Task: estimate the r²SCAN+rVV10 result for rhombohedral TlIrO3 (R-3, no. 148).
Answer: worst-axis ρ_0λ 377 ×10⁻¹⁶ Ω m²

Q: What does r2SCAN give for orthorhombic Mg3RhZn (Pmmn, no. 59)?
A: The worst-axis ρ_0λ is 17.7 ×10⁻¹⁶ Ω m².

Q: What does r2SCAN give for monoclinic YCu11Si (C2/m, no. 12)?
A: The worst-axis ρ_0λ is 15.4 ×10⁻¹⁶ Ω m².

Q: What does r2SCAN give for rhombohedral LaCeMg2Hg4 (R-3m, no. 166)?
A: The worst-axis ρ_0λ is 15.9 ×10⁻¹⁶ Ω m².